Q: What does SevenNet-l3i5 (machine-learned potential) give for TlInSe2O6F2 (No. 6)?
A: The volume is 16 Å³/atom.

Task: estimate the DFT (PBEsol) result for InBiTa2O8 (P-1) (-1.6% biaxial strain in the (001) plane).
Answer: energy relative to the unstrained cell 5.000 meV/atom and mean in-plane stress, positive in tension -3.985 GPa

Task: estimate the MACE-MPA-0 (machine-learned potential) result for CdMg3ZnSTe4 (No. 8).
Answer: bulk modulus 40 GPa

Task: estimate the PET-OMAD-S (machine-learned potential) result for Pd4Te7Se (No. 156).
Answer: shear modulus (Hill average) 26.86 GPa, Young's modulus (Hill average) 71.63 GPa, highest zone-centre vibration of the computed cell 184.7 cm⁻¹, energy of mixing from PdTe2 and PdSe2 in the P-3m1 structure 4.849 meV/atom, Poisson's ratio (Hill average) 0.333 and longitudinal speed of sound in a polycrystal 3.589 km/s

Q: What does hybrid DFT (HSE06) give for In4AuSb5 (No. 160)?
A: The volume is 34 Å³/atom.

Task: estimate the vdW-DF2 result for Ba2InBiO6 (No. 225).
Answer: lowest optical phonon at the zone centre (negative if imaginary) -137.3 cm⁻¹

Q: What does r2SCAN+D4 give for CaCd2ZnTe4 (No. 160)?
A: The hole mass (harmonic mean over directions) is 0.439 m_e.

Q: What does AM05 give for WMoO6 (No. 160) (uniaxial ε_[0001] = +2%, ε⊥ = 0)?
A: The energy relative to the unstrained cell is 2.850 meV/atom and the uniaxial stress, positive in tension is 3.861 GPa.

Q: What does DFT (PBEsol) give for SrNi3 (R-3m)?
A: The volume is 18 Å³/atom.

Task: estimate the DFT (PBEsol) result for TiSi2C3 (No. 119) (remark: doubtful).
Answer: electron effective mass 0.30 m_e

Task: estimate the DFT (r2SCAN) result for Mg3CuAg2 (No. 123) (at the lattice parameters of Mg3AuAg2).
Answer: density of states within about 0.2 eV of the Fermi level 0.289 states/eV per atom, Drude plasma energy (mean over directions) 8.154 eV, Drude plasma energy (in the basal plane) 8.239 eV, Drude plasma energy (along c) 7.981 eV, resistivity times mean free path, ρλ (mean over directions) 9.602 10⁻¹⁶ Ω m² and resistivity times mean free path, ρλ (in the basal plane) 9.349 10⁻¹⁶ Ω m²

Q: What does DFT (r2SCAN) give for Hf2V3Pt (R-3m) (-1.5% uniaxial strain along [0001])?
A: The lowest optical phonon at the zone centre (negative if imaginary) is 118.2 cm⁻¹.

Task: estimate the hybrid DFT (HSE06) result for BaMgAg (P-6m2).
Answer: volume 34 Å³/atom

Task: estimate the AM05 result for InGa6P7 (Imm2) (remark: doubtful: it includes the strain energy of another functional's geometry).
Answer: formation energy -0.4 eV/atom

Q: What does DFT (r2SCAN) give for Mg3Zn2Te5 (No. 119) (remark: doubtful: two programs disagree under PBEsol)?
A: The lowest optical phonon at the zone centre (negative if imaginary) is 35.29 cm⁻¹ and the birefringence (extraordinary less ordinary index) is -0.037.

Q: What does PET-MAD-S 1.6+D3(BJ) (machine-learned potential) give for Cs3Sc2AlSb3H3 (R3)?
A: The shear modulus (Hill average) is 14.29 GPa, the Young's modulus (Hill average) is 35.99 GPa, the elastic constant C11 is 57.67 GPa, the elastic constant C12 is 27.34 GPa, the elastic constant C13 is 10.53 GPa and the elastic constant C33 is 30.41 GPa.